Calculated properties

DFT (r2SCAN) predicts that Cr₂AuAgSe₄ [P6̄m2] (remark: without LO-TO splitting) has a maximum zone-center phonon frequency (no LO-TO splitting) of 307 cm⁻¹.
DFT (r2SCAN) predicts that ZnHo₂S₄ [Pnma] (remark: without LO-TO splitting) has a maximum zone-center phonon frequency (no LO-TO splitting) of 369 cm⁻¹.
r2SCAN+rVV10 predicts that MnCuRbTe₂ [I4̄m2] (remark: without LO-TO splitting) has a maximum zone-center phonon frequency (no LO-TO splitting) of 211 cm⁻¹.
DFT (r2SCAN) predicts that ZnNa₂SiO₄ [Pc] (remark: without LO-TO splitting) has a maximum zone-center phonon frequency (no LO-TO splitting) of 959 cm⁻¹.